compound	symmetry	method	volume [Å³/atom]
InGaPSb	P3m1	DFT (PBE)	28.3